With PBEsol+DMFT, we obtain for a Ta(Mo) center (site 2 of 2) in WMo₂VSe₈ (space group P3m1) (substituted fraction x = 1/6) a largest lasting moment of a d shell in the paramagnet of 0.591 μB and a largest instantaneous moment of a d shell of 1.878 μB.